When Gd2Ni2O5 (space group P-1) is calculated with r2SCAN+U, the crystal density is 7.45 g/cm3 and the energy relative to competing phases is 96 meV atom⁻¹.
We ran r²SCAN on the (11-20) surface of wurtzite BeSe (space group P63mc) and found that its surface energy γ is 0.50 J/m2.
When Mo3Ge2 (space group I4/mcm) is calculated with r²SCAN, the calculated E_gap is 0.00 eV.
We ran r²SCAN on La15Ge9O (space group P6_3mc) and found that its cell volume per atom is 29.2 A^3/atom.
We ran r²SCAN on a (100)-oriented surface of ordered Sn0.5Ge0.5 (space group Pnnm) and found that its electron work function is 4.56 eV.
We ran r²SCAN on InTiWN2 (space group Amm2) and found that its magnetic moment per atom is 0.00 μB/atom.
When La12Cu5Si3BSe12S16 (space group P1) is calculated with HSE, the calculated E_gap is 2.36 eV.
When MnMoO(PO4) (space group C2/c) is calculated with a test of r2SCAN's magnetic order (no splitting calculated) (remark: not an altermagnet), the mean AM spin splitting at the HSE06 level is 0.000 eV.